CH3C(CH2)CH3 adsorbed on B-precovered Mo(110) with 23.2 B atoms per nm², 1.12 nm² cell / rev-vdW-DF2 / shortest C-B distance (adsorbate C, surface B): 1.61 Å / d_max(C-C) within the adsorbate: 1.55 Å